Calculated properties

We ran ωB97X-D3(BJ) on gaseous ZrI3⁻ (triplet, anion of: zirconium triiodide) (remark: a ground state's spin is unsure) and found that its harmonic vibrational frequency of mode 1 of 6 (ascending order) is 23 cm^-1, its harmonic vibrational frequency of mode 2 of 6 (ascending order) is 37 cm^-1, its harmonic vibrational frequency of mode 3 of 6 (ascending order) is 43 cm^-1, its harmonic vibrational frequency of mode 4 of 6 (ascending order) is 136 cm^-1, its harmonic vibrational frequency of mode 5 of 6 (ascending order) is 201 cm^-1 and its harmonic vibrational frequency of mode 6 of 6 (ascending order) is 237 cm^-1.

When the band of the rock of NH2 bonded to Hf and N (mixed with the twist of NH2 bonded to Hf and N; one mode per cell) at the reacting site after the step O-HfCl3* + N2H4 → O-HfCl2(NHNH2)* + HCl (earlier: HfCl4 binds at O-H and loses Cl as HCl) on Q³ α-cristobalite SiO<sub>2</sub>(101) surface (4.9 SiOH nm⁻²) (supercell cross-section 1.6 nm²) is calculated with rev-vdW-DF2 (remark: such values missed their lab check in r2SCAN+rVV10; the product may have lower forms), the ω<sub>harm</sub> is 576 cm^-1.

When the band of the rock of CH3 bonded to N (mixed with the rock of CH3 bonded to C; the 3rd highest in wavenumber of 3 such; 3 modes per cell) at the reacting site after the step Hf(NEtMe)4 → Hf(NEtMe)3* + NEtMe* on β-Si<sub>3</sub>N<sub>4</sub>(0001) with no adsorbed species (supercell cross-section 1.5 nm²) is calculated with DFT-PBEsol (remark: such values missed their lab check in r2SCAN+rVV10; the product may have lower forms), the intensity-weighted average harmonic wavenumber is 1035 cm^-1.

We ran r2SCAN+rVV10 on a gain peak (mostly the Ge-H stretch of GeH3 bonded to Si) in the infrared difference spectrum (after less before, reacting groups only, field normal to the surface, 20 cm-1 line width) of the step GeH4(g) → GeH3* + H* (at the two atoms of one dimer (bare Si and bare Si)) on clean Si0.5Ge0.5(001)-2×1 (2.5 nm² cell) (remark: the product may have lower forms) and found that its ω<sub>harm</sub> is 2133 cm^-1.

We ran PBEsol at r2SCAN's lattice on H<sub>i</sub>–Va<sub>O</sub> in hafnium zirconate (HfZrO<sub>4</sub>) in Pc (polar orthorhombic phase, Hf and Zr in alternate (001) planes, charge -2, at a 3-fold site of O, C1 symmetry, local vibrational mode: the highest of 2) and found that its harmonic vibrational wavenumber is 1506 cm^-1.

We ran rev-vdW-DF2 on the band of the bend of SiH bonded to C and two Si (the 3rd highest in wavenumber of 3 such; one mode per cell) at the reacting site after the step Si2H6(g) → Si2H5* + H* (at the two atoms of one dimer (bare Si and bare C)) on clean Si(001)-(2×1) surface (supercell cross-section 2.4 nm²) (remark: the product may have lower forms) and found that its ω<sub>harm</sub> is 589 cm^-1.

We ran RPBE at r2SCAN's lattice on Si on C's site next to interstitial F in 4H-SiC in P63mc (4H polytype, charge +1, Cs symmetry, local vibrational mode: the 2nd highest of 2, in a phonon gap) (remark: its lab check passed, but had no case like this) and found that its harmonic vibrational wavenumber is 665 cm^-1.

We ran rev-vdW-DF2 on the band of the antisymmetric C-H stretch of CH3 bonded to N (the higher in wavenumber of 2 such; 3 modes per cell) at the reacting site after the step O-H* + Hf(NMe2)4 → O-Hf(NMe2)3* + HNMe2 on (2×1)-reconstructed Ge(100) surface with each dimer capped by one OH and one H and all OH on the same side of the row (supercell cross-section 1.3 nm²) (remark: the product may have lower forms) and found that its intensity-weighted average harmonic wavenumber is 2997 cm^-1.

When H<sub>i</sub>–Si<sub>Ga</sub> in monoclinic gallium sesquioxide (charge 0, at a 4-fold site of Ga, C1 symmetry, local vibrational mode: the highest of 5, mainly a stretch of Si-H) is calculated with HSE06 at r2SCAN's lattice (remark: rough, as the stretch pulls hard on its neighbours), the harmonic vibrational wavenumber is 1917 cm^-1.

When C on O's site next to Zn on In's site in bixbyite In2O3 in Ia-3 (charge +3, C1 symmetry, local vibrational mode: the 2nd highest of 3) is calculated with RPBE at r2SCAN's lattice (remark: its lab check passed, but had no case like this), the harmonic vibrational wavenumber is 1245 cm^-1.

When the band of the symmetric C-H stretch of CH2 bonded to C and S (one mode per cell) at the reacting site after the step EtSH → SEt* + H* (EtSH dissociates at a bond to H) on bare (0001)-oriented Ru (supercell cross-section 1.0 nm²) is calculated with r2SCAN+rVV10 (remark: such values missed their lab check in r2SCAN+rVV10; the product may have lower forms), the ω<sub>harm</sub> is 3039 cm^-1, the 0→1 transition wavenumber (Morse oscillator estimate) is 2909 cm^-1 and the harmonic wavenumber after deuteration (H → D) is 2207 cm^-1.

We ran ωB97X-D3(BJ) on gaseous TiCl2I⁻ (triplet, anion of: dichloroiodotitanium) and found that its harmonic vibrational frequency of mode 1 of 6 (ascending order) is 57 cm^-1, its harmonic vibrational frequency of mode 2 of 6 (ascending order) is 73 cm^-1, its harmonic vibrational frequency of mode 3 of 6 (ascending order) is 90 cm^-1, its harmonic vibrational frequency of mode 4 of 6 (ascending order) is 207 cm^-1, its harmonic vibrational frequency of mode 5 of 6 (ascending order) is 331 cm^-1 and its harmonic vibrational frequency of mode 6 of 6 (ascending order) is 393 cm^-1.